Simulation summary

Crystal, Space group, Method, Logarithmic mean energy of the phonons that couple [meV], London penetration depth without defects [nm], Coherence length without defects [nm], Spread of the superconducting gap over the Fermi surface [%], Product of λ and the phonons' mean square energy [meV²]
Ti6AuIn, Pm-3, PBEsol, 21.6, 81, 103, 47, 289